compound; space group; case; theory; remark; E_f [eV]
orthorhombic RaHfS3; Amm2; neutral interstitial fluorine atom, 30-atom supercell, referenced to the pure elements; r²SCAN; doubtful: it includes the strain energy of another functional's geometry; -1.83
Sr2AgAuO4; C2/m; neutral F interstitial, 24-atom cell, from the pure elements; SevenNet-l3i5 (machine-learned potential); -; -1.68
orthorhombic Ni2InSn; Pmm2; neutral tin antisite on the indium site (next to 1 In, 6 Ni and 2 Sn), 24-atom supercell, referenced to the pure elements; HSE; doubtful: it includes the strain energy of another functional's geometry; -0.07
hexagonal Sc3Pd2Zn3; P-62m; neutral zinc interstitial, 24-atom supercell, referenced to the pure elements; GGA-PBEsol; -; -0.69
Ni6AuAg3In2; P3m1; neutral Ag vacancy (site 2 of 3), 36-atom cell, from the pure elements; PET-OMat-S (machine-learned potential); -; 1.22
tetragonal Ti5GaSi2; I4/mcm; neutral silicon vacancy, 32-atom supercell, referenced to the pure elements; PET-OMat-S (machine-learned potential); -; 3.07
tetragonal In4NPAs2; P-42m; neutral indium vacancy, 32-atom supercell, referenced to the pure elements; HSE; doubtful: it includes the strain energy of another functional's geometry; 3.78
triclinic Ge3Sb2Se3Te3; P1; neutral interstitial oxygen atom, 33-atom supercell, referenced to the pure elements; GGA-PBEsol; doubtful: it includes the strain energy of another functional's geometry; -0.97
trigonal Sc3Si5; P31m; neutral silicon vacancy (3-fold site), Sc-rich limit, 24-atom supercell; HSE; doubtful: it includes the strain energy of another functional's geometry; -0.28
monoclinic In3GaAl3N7; Cm; neutral gallium antisite on the aluminum site (site 3 of 3), 42-atom supercell, referenced to the pure elements; PET-OMat-S (machine-learned potential); -; 1.81
trigonal NaMgCuF6; P312; neutral copper interstitial, 27-atom supercell, referenced to the pure elements; SevenNet-l3i5 (machine-learned potential); -; -2.20
tetragonal Pt2Al; I4/mmm; neutral interstitial oxygen atom, Al-rich limit, 27-atom supercell; r²SCAN; doubtful; 0.29
Cd3InAlO6; R3m; neutral Cd vacancy (site 3 of 3), 33-atom cell, from the pure elements; DFT-LDA; doubtful: it includes the strain energy of another functional's geometry; 5.46
TaV2Mn3; P4/mmm; neutral V-on-Mn antisite (next to 6 Mn and 8 V), 24-atom cell, from the pure elements; r2SCAN+rVV10; -; 0.33
tetragonal MgSc2Hf; P4/mmm; neutral scandium vacancy, 48-atom supercell, referenced to the pure elements; mBEEF; doubtful: it includes the strain energy of another functional's geometry; 1.98
AgIn; P6/mmm; neutral Ag-on-In antisite (site 1 of 2), 36-atom cell, In-rich; PET-OMat-S (machine-learned potential); -; 0.34